First-principles data

At the RPBE on r²SCAN geometries level, P on Ti's site in amorphous Ti42Si8N50 (mean over sites) (remark: not checked against measurements; a learned potential made the glass; sites were chosen for an easy hop of the host's atom) shows an activation barrier for a jump into an adjacent vacant Ti site of 1.27 eV.
According to RPBE on r²SCAN geometries, Li on Ti's site in amorphous Ti42Si8N50 (mean over sites) (remark: not checked against measurements; a learned potential made the glass; sites were chosen for an easy hop of the host's atom) has an activation barrier for a jump into an adjacent vacant Ti site of 0.15 eV.